DFT results

r2SCAN run on Pt3NiGeSi3 (Pm, monoclinic), uniaxial ε_[001] = +3%, ε⊥ = 0 finished: mean nearest-neighbor separation = 2.419 Å, shortest Ge–neighbor distance in the first coordination shell = 2.450 Å, longest center-to-vertex distance in the Ge coordination polyhedron = 2.711 Å
PBEsol run on wurtzite CdS (P63mc) finished: lowest q = 0 optical phonon frequency ν_opt (minus sign if imaginary) = 43.95 cm^-1
PBE run on Na3NbO8 (I-42m) finished: cell volume per atom = 13.0 Å^3/atom
PBE run on HfTiMo2CN3 (P3m1, trigonal) finished: cell volume per atom = 10.7 Å^3/atom
r2SCAN+rVV10 run on W3NbS4Te4 (Pm, monoclinic), +2.4% (010) biaxial strain, out-of-plane dimension fixed finished: mean density of states in a window of roughly ±0.4 eV centred on EF = 0.342 states/eV per atom
PBEsol run on Ta3MoS6 (R3) finished: E_form = -0.92 eV per atom
PBE run on RuAl2 (I4/mmm, tetragonal) finished: cell volume per atom = 14.0 Å^3/atom
r2SCAN run on Zn2MgWO6 (I4/m) finished: conduction-band effective mass = 0.34 m_e
PBEsol+D3(BJ) run on In3Ga2AlP6 (Cm, monoclinic), +2% axial strain in the [100] direction finished: hole eff. mass (directional harmonic avg.) = 0.184 m_e
PBE run on HfTa3O8 (C2/m, monoclinic) finished: mean density of states in a window of roughly ±0.4 eV centred on EF = 0.434 states/eV per atom
PBEsol run on TaNbNi2Al4 (Cm, monoclinic), (001)-plane biaxial strain: +0.75% finished: longest center-to-vertex distance in the Ni coordination polyhedron = 2.889 Å, (001) out-of-plane strain = -0.997 %
PBE run on yttrium chromite (YCrO3) (R-3c, rhombohedral), -1.5% (0001) biaxial strain, out-of-plane dimension fixed finished: mean nearest-neighbor separation = 2.001 Å, shortest Y–neighbor distance in the first coordination shell = 2.202 Å, longest center-to-vertex distance in the Y coordination polyhedron = 2.202 Å